{"compound": "the aqueous equilibrium [Ga(H2O)6]³⁺ + C4H4O4²⁻ ⇌ [Ga(C4H4O4)(H2O)5]⁺ + H2O", "system": "ligand, in any protonation state: succinate", "method": "ωB97M-V/C-PCM//B3LYP-D4 with no outer waters", "remark": "the same calculation in ωB97M-V/SMD missed its lab check", "log10 of the binding constant at 25 °C": 36.9}
{"compound": "the aqueous equilibrium [Ca(H2O)9]²⁺ + H3SiO4⁻ ⇌ [Ca(H3SiO4)(H2O)6]⁺ + 3 H2O", "system": "ligand, in any protonation state: silicate", "method": "ωB97M-V/C-PCM//B3LYP-D4 with no outer waters", "remark": "the same calculation in ωB97M-V/SMD missed its lab check", "log10 of the binding constant at 25 °C": 12.1}